1. Ni5O15Sr6 (R32): HSE06 hybrid DFT calculated band gap 2.32 eV
2. BaTaO2N (P4mm): r2SCAN meta-GGA calculated band gap 1.78 eV; vs observed: BaTaO2N (perovskite, Pm-3m): optical gap 1.9 eV (powder, from absorption onset wavelength, diffuse reflectance)
3. GeLa2Ru (P21/m): HSE06 hybrid DFT calculated band gap 0.00 eV
4. HfLi4O6Ti (C2): HSE06 hybrid DFT calculated band gap 5.07 eV
5. Co2Ga5Zr4 (P2/m): r2SCAN meta-GGA calculated band gap 0.00 eV
6. RbCuCoSe3 (P21/m): r2SCAN meta-GGA calculated band gap 0.00 eV
7. AsP2 (C2/m): HSE06 hybrid DFT calculated band gap 0.00 eV
8. Se3V (P21/m): HSE06 hybrid DFT calculated band gap 0.75 eV